When rhombohedral Hf₂PSe [R3m] is calculated with r²SCAN, the calculated band-gap energy is 0.00 eV.

We ran HISS on a (110) film of HfMoNiTi (film thickness ~9 Å) and found that its calculated band-gap energy is 0.00 eV.

When monoclinic S₄SnV [P2/c] is calculated with DFT-LDA, the calculated band-gap energy is 0.00 eV.

When the (010) facet of monoclinic Bi₂Cl₂MgMnS₄ [C2/m] (3.8-Å-thick slab) is calculated with r²SCAN+rVV10 (remark: not the ground state), the calculated band-gap energy is 2.00 eV.

When a sheet of tetragonal BiFSe₂Sr [P4/nmm] (1L nanosheet) is calculated with HSE06+D3, the calculated band-gap energy is 1.03 eV.

We ran OFR2 on a (0001) film of Li2NiO2 (about 10 Å thick) and found that its calculated band-gap energy is 1.50 eV.

When the (100) facet of tetragonal Ge₂Y₃ [P4/mbm] (7.5-Å-thick slab) is calculated with HSE, the calculated band-gap energy is 0.00 eV.

We ran HSE on the (101) surface of TiNb2 [I4/mmm] (12.4 Å film) and found that its calculated band-gap energy is 0.00 eV.

We ran HISS on the (010) facet of orthorhombic Ga₃TaV₄ [Immm] (10.3-Å-thick slab) and found that its calculated band-gap energy is 0.00 eV.

When bulk UPt3 (P63/mmc) is measured, the band gap is 0 eV (a metal, no gap). When the (0001) surface of UPt3 [P63/mmc] (9.9 Å film) is calculated with GGA-PBEsol, the calculated band-gap energy is 0.00 eV.

We ran HSE on a (010) film of Mo₄Nb (t_film ≈ 9 Å, surface ∥ parent {110}_cubic, outermost Mo → Re) and found that its calculated band-gap energy is 0.00 eV.

When tetragonal AgScY₂ [P4/mmm] is calculated with HISS, the calculated band-gap energy is 0.00 eV.

When a sheet of Hf2ZrSnS8 [Pm] (2 layers) is calculated with vdW-DF-C09, the calculated band-gap energy is 0.72 eV.

When the (110) facet of tetragonal HfMg₃Ni₄ [P4/mmm] (6.5-Å-thick slab) is calculated with HISS, the calculated band-gap energy is 0.00 eV.

When the (101̄0) facet of trigonal F₆NiSn₂ [P3̄] (5.1-Å-thick slab) is calculated with r²SCAN, the calculated band-gap energy is 1.76 eV.

When a sheet of monoclinic HfS₂Se₂Zr [C2/m] (5L) is calculated with HSE06+D3(BJ), the calculated band-gap energy is 1.39 eV.